Calculated properties

| Compound | Symmetry | System | Theory | Remark | Result |
|---|---|---|---|---|---|
| gas-phase reaction CuCl(SMe2) → CuCl + Me2S | - | - | ωB97M(2)//PBE0-D3(BJ) | this method missed its lab check | bond dissociation enthalpy at 298 K 190.3 kJ/mol |
| free-standing (100) slab of monoclinic (P21/c) HfO2 with 6 cation layers | - | pristine surfaces, 2D lattice optimized, areas of the initial as-cut cell | r2SCAN+rVV10 | not checked against measurements; the k-mesh can miss a band edge | electron affinity (from the bulk band edge, mean of both faces) 3.38 eV |
| an O vacancy in amorphous InGaZnO4 | - | 168-atom sample no. 2 | DD-PBE0 + transition-state theory with r2SCAN prefactors | a learned potential made the glass; not checked against measurements | log10 of the defect's diffusivity in cm²/s (at 100 °C, Fermi level at the conduction band minimum, with trapping at charge 0) -20.1; log10 of the defect's diffusivity in cm²/s (at 200 °C, Fermi level at the conduction band minimum, with trapping at charge 0) -16.0; log10 of the defect's diffusivity in cm²/s (at 300 °C, Fermi level at the conduction band minimum, with trapping at charge 0) -13.4; log10 of the defect's diffusivity in cm²/s (at 400 °C, Fermi level at the conduction band minimum, with trapping at charge 0) -11.6 |
| CuAu | P4/mmm, #123 | glide on (111) with slip vector 1/2[10-1] | PBEsol on r2SCAN geometries | not checked against measurements | unstable stacking fault energy (also relaxed sideways) 223 mJ/m² |
| gaseous TaCl4Br⁺ | - | doublet, cation of: bromotetrachlorotantalum | ωB97X-D3(BJ) | - | shortest Ta-Cl distance (center to ligand) 2.210 Å; longest Ta-Cl distance (center to ligand) 2.335 Å; Ta-Br distance 2.631 Å; smallest Br-Ta-Cl angle 65 degrees; largest Br-Ta-Cl angle 156 degrees; smallest Cl-Ta-Cl angle 91 degrees |
| N atom adsorbed on Ru(0001) at a F precoverage of 7.9 nm⁻² | - | slab area 1.02 × 10⁻¹⁴ cm² per cell | rev-vdW-DF2 | this method missed its lab check on clean surfaces | formation energy (against NH3(g) and H2(g)) 0.13 eV; change in adsorption energy from the clean surface (positive if weaker) 0.50 eV |
| Si52N56H16 supercell representing Si-rich amorphous SiN:H with 13 at% H | - | reaction Si-N + HF → Si-F + H-N of one molecule with one Si-N bond, attack at Si bearing 1 H and 3 N, one 1.71 Å bond chosen as representative, leaving N attached to 3 Si with its other bonds 115° and 118° from it | rev-vdW-DF2 on r2SCAN+rVV10 geometries | the same calculation in r2SCAN+rVV10 missed its lab check on reaction energies; the glass is a bond-switching model; the attacked bond doesn't fully break | reaction energy (from the free gas and the empty glass, negative if favourable) 0.85 eV |
| bare (110) face of RuAl | - | surface Al atom (bonded to 6 Ru and 4 Al, and to Ta of the adsorbate; level with the adsorbate-free surface's top heavy atom; one of 2 alike) beside reacted TaCl5 (split into Cl4Ta (on Al and Ru) and Cl (on Al and Ru)), at a coverage of 1.00/nm² | RPBE ΔSCF on r2SCAN+rVV10 geometries | its lab check passed, but had no case like this; its calibration, in a metal, may not carry over; other products may be lower | core-level Al 2p3/2 binding energy (from the Fermi level, calibrated to one measured line) 71.99 eV |
| corundum (aluminum oxide) | - | interstitial hydrogen (H_i), q = -1, defect density 1×10²⁰ cm⁻³, RTA at 300 K, without phonon-carrier scattering | HSE06 (partly with r2SCAN force constants) + T-matrix and Boltzmann transport | the same calculation in r2SCAN missed its lab check on dopants that give free carriers; the defect's scattering is probably a little low | phonon frequency (below which 50% of the heat is carried) 4.4 THz; phonon mean free path (below which 50% of the heat is carried) 61 nm |
| gas-phase reaction AlH2(SiH3) → AlH(SiH3) + H | - | - | a collision-limit estimate on CCSD(T)//PBE0-D3(BJ) | not checked against measurements | log10 of an upper bound on the high-pressure rate constant in s⁻¹ (200 °C) -21.9; log10 of an upper bound on the high-pressure rate constant in s⁻¹ (300 °C) -15.3; log10 of an upper bound on the high-pressure rate constant in s⁻¹ (400 °C) -10.6 |
| gaseous GaCl2(Me-amd)⁻ | - | doublet, rearranged, anion of: dichloro(N,N'-dimethylacetamidinato)gallium | ωB97X-D3(BJ) | - | zero-point energy 3.646 eV |
| S-substitutional P in freestanding ML 1T-SnS2 | - | - | HSE06 | such sites, shapes and spins missed their lab check | net spin moment (charge 0) 1 μB; distance from the P atom to its nearest neighbour, Sn (charge 0) 2.56 Å; Bader charge of the P atom (charge 0) -0.54 e; net spin moment (charge -1) 0.0 μB; distance from the P atom to its nearest neighbour, Sn (charge -1) 2.54 Å; Bader charge of the P atom (charge -1) -0.68 e |
| gaseous Ta(NEtMe)3 | - | name: tris(ethylmethylamido)tantalum | ωB97M-V without VV10//ωB97X-D3(BJ) | - | dipole moment 0.37 D |
| one Ta atom on free-standing monolayer h-BN with a six-atom hole (one ring) | - | - | RPBE on r2SCAN+rVV10 geometries | the same calculation in r2SCAN+rVV10 missed its lab check | binding energy (at its deepest site, against the free atom, positive if bound) 7.50 eV; energy relative to an adatom on the pristine sheet (at its deepest site) -7.40 eV |
| amorphous SiO2 with 4.1×10¹⁴ OH/cm² | - | reaction O-H* + MoO2Cl2 → O-MoO2Cl* + HCl at a full inhibitor layer of (dimethylamino)trimethylsilane (bound by SiMe3(NMe2) + H* → SiC3H9* + C2H7N; 2.8 per nm²), less one molecule per cell,, 1.45 nm² of surface per supercell | r2SCAN+rVV10 | one patch of a glass that a learned potential made; the slab has a lower form | reacting H-Cl distance at the transition state 1.47 Å; reacting Mo-O distance at the transition state 2.02 Å; reacting O-H distance at the transition state 1.32 Å; reacting Mo-Cl distance at the transition state 2.77 Å |
| Sb on B's site beside a vacancy of N in free-standing monolayer h-BN | - | - | dielectric-dependent range-separated hybrid r2SCAN | - | most stable charge with Fermi level in mid gap 0.00 e; highest stable charge 1 e; lowest stable charge -1 e |